Computed values

crystal, case, theory, remark, Ru 3d5/2 XPS peak position on a Fermi-referenced binding-energy scale calibrated with one measured line [eV], Ru 3d5/2 BE shift from the substrate signal [eV]
bare (0001)-oriented ruthenium surface, "surface Ru atom (bonded to 9 Ru, and to O and C of the adsorbate; level with the adsorbate-free surface's top heavy atom; one of 3 alike) beside intact adsorbed tricarbonyl(1,3-cyclohexadiene)ruthenium, adsorption density 0.99 nm⁻²", PBEsol ΔSCF on r2SCAN+rVV10 geometries, "its lab check passed, but had no case like this; at best metastable, as a reacted form is lower", 279.95, -0.05